LaReZn₂ (space group P4/mmm) | DFT-PBEsol (remark: doubtful) | DOS near EF (about ±0.2 eV): 0.559 states/eV per atom
Y2CoNi2P5 (space group Ibam) | DFT-PBE | net magnetization: 0.0 Bohr magnetons per atom
Cd₂SSe (space group R3m), +1.5% biaxial strain parallel to (0001) | SevenNet-0+D3(BJ) (machine-learned potential) | V/N: 27 Å3/atom
Mo₃RuNi₂Si₃ (space group P3m1), +1% biaxial strain parallel to (0001) | DFT-PBE | length of lattice vector a: 3.995 Å | unit-cell parameter c: 10.02 Å | ρ_calc: 7.082 g/cm3 | ⟨dNN⟩: 2.414 Å | shortest Ru–neighbor distance in the first coordination shell: 2.446 Å | longest Ru–neighbour distance in the first coordination sphere: 2.558 Å
Cd₂SnS₂Te (space group Imm2) | DFT-PBEsol | DOS near EF (about ±0.2 eV): 0.193 states/eV per atom
Nb2Se3 (space group P21/m), +2.4% uniaxial strain along [100], other dimensions held | PET-OMAD-S (machine-learned potential) | ΔE vs. the undeformed cell: 4.128 meV per atom | uniaxial normal stress (compression negative): 2.661 GPa
SrVBO₄ (space group Ccc2) | PBE+U | length of lattice vector a: 8.841 Å | length of lattice vector b: 16.24 Å | unit-cell parameter c: 6.175 Å
GaTiTaO₆ (space group P4₂nm), at 2.5 GPa | DFT-PBE | mh* (harmonic average over directions): 1.867 m_e